First-principles data

crystal & symmetry & case & experiment & functional & remark & result \\
\hline
MnFe$_{3}$PtCo & Pmm2 & - & - & PBEsol & doubtful & lowest optical phonon at the zone centre (negative if imaginary) 86.83 cm⁻¹ \\
Cu₂HgSSe₃Sn & Cm, monoclinic & under uniaxial strain of -1.5% in the [001] direction & - & PBEsol & - & energy relative to the unstrained cell 1.044 meV/atom; uniaxial stress, positive in tension -0.906 GPa \\
PuMn$_{2}$ & P6$_{3}$/mmc & - & - & LDA & doubtful & net magnetic moment 0.82 μB/atom \\
Cs$_{3}$RhF$_{6}$ & C2/m & +2% [010] uniaxial strain & - & B3PW91 & - & calculated smallest direct gap 4.810 eV \\
AgC$_{2}$N$_{3}$ & Pnma & P = 4 GPa & - & r²SCAN & - & longest distance from C to its first shell of neighbours 1.286 Å; change in volume -14.08 % \\
CoFe & Pmma & - & CoFe (phase not stated): saturation moment per atom 2.4 μB (293 K) & PBEsol & not the ground state & net magnetic moment 0.47 μB/atom \\
Pd$_{8}$Sn$_{3}$Pb & Pm & - & - & vdW-DF-C09 & - & density of states within about 0.4 eV of the Fermi level 0.376 states/eV per atom \\
Bi$_{2}$CN$_{2}$O$_{2}$ & P$\bar{3}$m1 & under biaxial strain of +2.4% in the (10$\bar{1}$0) plane & - & BEEF-vdW & - & energy relative to the unstrained cell 7.434 meV/atom; mean in-plane stress, positive in tension 3.123 GPa \\
Ti$_{3}$Ta$_{3}$C$_{4}$ & P3m1 & - & - & HSE06 & - & calculated band gap 0.00 eV \\
Hf$_{3}$TaSn$_{2}$ & P$\bar{3}$m1 & - & - & PBEsol & - & bulk modulus 137 GPa \\
Ni$_{2}$Cu$_{3}$Au$_{3}$ & P2/m & - & - & AM05+SOC & - & density of states within about 0.2 eV of the Fermi level 0.636 states/eV per atom; largest spin moment on one atom 0.180 μB; largest orbital moment on one atom, in size 0.020 μB \\
Cs4Rb4ZnHgBi4 & C2/m & at 1 GPa & - & WC & - & mean electron effective mass 0.24 m_e \\
PtSn4-type IrSn$_{4}$ & - & -2% [001] uniaxial strain & - & r²SCAN & - & uniaxial stress, positive in tension -2.332 GPa \\
1T-VSe$_{2}$ & P$\bar{3}$m1 & P = 0.5 GPa & - & rVV10 & - & change in volume -1.299 % \\
LaAgAuGa$_{2}$ & P4/nmm & - & - & HSE06 & without LO-TO splitting & highest zone-center phonon frequency 204 cm-1 \\
LaPdAuSn$_{2}$ & P4/nmm & - & - & MVS & - & calculated band gap 0.00 eV \\